Calculated properties

MS2 run on rock-salt RbCl [Fm-3m], (001) surface, 10.0 Å film (remark: doubtful: it includes the strain energy of another functional's geometry) finished: surface energy = 0.1 J/m2